Computed values

δ-WN, (112̄0) surface plane, 10.0 Å thin film
functional: PBE
surface energy σ: 1.67 J/m2

D019 Ni₃Sn, (0001) surface plane, 6.3 Å thin film
functional: PBEsol
surface energy σ: 1.69 J/m2

cristobalite-type GeO₂ [P4₁2₁2], (100) surface plane, 7.5 Å thin film
functional: SevenNet-l3i5+D3(BJ) (machine-learned potential)
surface energy σ: 0.63 J/m2

Sn4GeSeTe4 [R3m], (11-20) surface, 4.3 Å film
functional: PBEsol
surface energy σ: 0.27 J/m2

BaTlSiH [P3m1], (112̄0) surface plane, 4.5 Å thin film
functional: LDA
remark: doubtful: it includes the strain energy of another functional's geometry
surface energy σ: 0.85 J/m2

alpha-Co [P6₃/mmc], (0001) surface plane, 4.0 Å thin film
functional: MACE-MPA-0 (machine-learned potential)
surface energy σ: 2.24 J/m2
measured: Co (β (HCP), P63/mmc): mean surface energy 2.1 J/m²

CdP4 [P21/c], (010) surface, 10.2 Å film
functional: PET-OMat-S+D3(BJ) (machine-learned potential)
remark: doubtful: the cells may differ in a second way, such as a distortion that only some of them made, so their differences needn't come from the stated change
surface energy σ: 0.97 J/m2

hcp Cd [P6₃/mmc], (0001) surface plane, 7.9 Å thin film
functional: PBEsol
surface energy σ: 0.51 J/m2
measured: Cd (phase not stated): mean surface energy 0.675 J/m² (563 to 573 K)

white tin (Sn), (100) surface plane, 5.9 Å thin film
functional: PBE
surface energy σ: 0.33 J/m2
measured: Sn (I41/amd): mean surface energy 0.673 J/m² (at melting point, in vacuum, zero creep)

β-CsCrCl₃, (100) surface plane, 12.4 Å thin film
functional: PBEsol
remark: not the ground state
surface energy σ: 0.12 J/m2

fcc Fe, (001) surface plane, 14.0 Å thin film
functional: revPBE
remark: not the ground state
surface energy σ: 1.16 J/m2
measured: Fe (γ, Fm-3m): mean surface energy 2.15 J/m² (high temperature, near melting point)

GaP, (110) surface plane, 11.6 Å thin film
functional: PBE
surface energy σ: 0.74 J/m2
measured: surface energy 1.5 J/m² (single crystal, (110) face, indentation bend fracture)

Hf₄PdCd [C2/m], (100) surface plane, 11.8 Å thin film
functional: PET-MAD-S 1.6 (machine-learned potential)
surface energy σ: 2.78 J/m2

PtPdSi [I4̄m2], (100) surface plane, 8.1 Å thin film
functional: PBEsol
remark: doubtful
surface energy σ: 1.53 J/m2

Ga3Al3As2PSb3 [P31m], (10-10) surface, 18.8 Å film
functional: PBE
surface energy σ: 0.41 J/m2

TaW₂Mo₂ [Fmm2], (010) surface plane, 4.5 Å thin film
functional: PET-OMAD-S (machine-learned potential)
surface energy σ: 2.99 J/m2

GeSi₂N₄ [P2₁/m], (001) surface plane, 13.6 Å thin film
functional: PBEsol+D3(BJ)
remark: doubtful: it includes the strain energy of another functional's geometry
surface energy σ: 2.43 J/m2

Li₂Au₅ [C2/m], (100) surface plane, 9.4 Å thin film
functional: PET-OMAD-S (machine-learned potential)
surface energy σ: 0.79 J/m2

InGa₄As₅ [Imm2], (100) surface plane, 6.2 Å thin film
functional: WC
remark: doubtful: it includes the strain energy of another functional's geometry
surface energy σ: 0.68 J/m2

tetragonal BaFe₂As₂, (101) surface plane, 11.4 Å thin film
functional: CHGNet 0.3.0 (machine-learned potential)
surface energy σ: 0.54 J/m2

GaInAlN₃ [C2/m], (100) surface plane, 22.5 Å thin film
functional: LDA
remark: doubtful: it includes the strain energy of another functional's geometry
surface energy σ: 2.28 J/m2

GeSiCSn [R3m], (112̄0) surface plane, 9.3 Å thin film
functional: SevenNet-l3i5 (machine-learned potential)
surface energy σ: 0.88 J/m2

Hf₂Mo₂CN [Cmmm], (100) surface plane, 3.5 Å thin film
functional: PBEsol
surface energy σ: 2.38 J/m2

LaCo₂Ge₂ [I4/mmm], (101) surface plane, 11.4 Å thin film
functional: PBE
surface energy σ: 1.38 J/m2

LaNiGa₂ [Cmmm], (100) surface plane, 10.7 Å thin film
functional: PBE
surface energy σ: 1.16 J/m2

Si2CGe [Pmn21], (100) surface, 8.6 Å film
functional: LDA
remark: doubtful: it includes the strain energy of another functional's geometry
surface energy σ: 1.30 J/m2

α-cristobalite SiO₂, (001) surface plane, 5.3 Å thin film
functional: Vashishta (force field)
surface energy σ: 0.33 J/m2
measured: SiO2 (amorphous): mean surface energy 0.259 J/m² (296 K, surface enthalpy, dried precipitated silica gel, heat of solution calorimetry)

ZrTi4N5 [I4/m], (001) surface, 8.6 Å film
functional: PBE
remark: doubtful: it includes the strain energy of another functional's geometry
surface energy σ: 1.19 J/m2

CoFe [Cmme], (110) surface plane, 9.1 Å thin film
functional: PBEsol
surface energy σ: 2.83 J/m2

YSc [P6̄m2], (112̄0) surface plane, 10.3 Å thin film
functional: PBE
remark: doubtful: it includes the strain energy of another functional's geometry
surface energy σ: 1.05 J/m2

CrWB2 [Amm2], (010) surface, 9.1 Å film
functional: rVV10
remark: doubtful: it includes the strain energy of another functional's geometry
surface energy σ: 4.00 J/m2

Bi2O3 [P-421c], (001) surface, 5.5 Å film
functional: r2SCAN+rVV10
remark: doubtful: it includes the strain energy of another functional's geometry
surface energy σ: 0.73 J/m2